DFT results

1. Cs2Sr2SbAsO6 in P3: DFT-r2SCAN volume per atom 21.8 A^3/atom
2. CdAlSiAs3 in P21: HSEsol volume per atom 23.0 A^3/atom
3. defect chalcopyrite CdAl2Te4: r²SCAN+rVV10 volume per atom 32.3 A^3/atom
4. orthorhombic ZnSnN2 in Pna21: DFT-r2SCAN volume per atom 13.5 A^3/atom